Computed values

Compound  Space group  System  Method  Remark  Isotropic ¹⁷⁷Hf hyperfine coupling a [MHz]  Axial ¹⁷⁷Hf hyperfine coupling b (A∥ = a + 2b) [MHz]
monoclinic hafnia  P21/c, No. 14  Hf-site W paired with interstitial H, charge +1, spin 1, about C1 symmetry, nucleus: Hf with 7 O at 2.04 to 2.25 Å, 3.36 Å from the atom with the most spin, the higher in isotropic coupling's size of 2 such  DD-PBE0 on HSE06 geometries  hardly checked against measurements for such a metal; the isotropic part lacks core polarization  9.66  0.34